GaP, sulfur on the phosphorus site adjacent to nitrogen on the phosphorus site, charge 0, spin 1/2, about Cs symmetry, nucleus: S with 4 Ga at 2.40 to 2.59 Å, part of the defect, 2.59 Å from the atom with the most spin
functional: DD-PBE0 on HSE06 geometries
remark: this charge is never the stable one; the isotropic part lacks core polarization
isotropic ³³S hyperfine coupling a: 78.0 MHz
axial ³³S hyperfine coupling b (A∥ = a + 2b): 2.19 MHz

BN in F-43m, S on N's site next to a vacancy of B, charge -1, spin 1/2, about C3v symmetry, nucleus: S with 3 B at 1.84 Å, part of the defect and with the most spin
functional: DD-PBE0 on HSE06 geometries
remark: the isotropic part lacks core polarization
isotropic ³³S hyperfine coupling a: 426 MHz
axial ³³S hyperfine coupling b (A∥ = a + 2b): 34.4 MHz

InP, phosphorus vacancy adjacent to sulfur on the phosphorus site, charge +1, spin 1/2, about C1 symmetry, nucleus: S with 3 In at 2.58 to 2.61 Å, part of the defect, 6.27 Å from the atom with the most spin
functional: HSE06
remark: this charge is never the stable one; the isotropic part lacks core polarization
isotropic ³³S hyperfine coupling a: 24.8 MHz
axial ³³S hyperfine coupling b (A∥ = a + 2b): 1.06 MHz

C in Fd-3m, S on C's site next to Si on C's site, charge -1, spin 1/2, about Cs symmetry, nucleus: S with 3 C at 1.72 to 1.97 Å and 1 Si at 1.93 Å, part of the defect, 1.97 Å from the atom with the most spin
functional: PBEsol on HSE06 geometries
remark: the isotropic part lacks core polarization
isotropic ³³S hyperfine coupling a: 133 MHz
axial ³³S hyperfine coupling b (A∥ = a + 2b): 20.5 MHz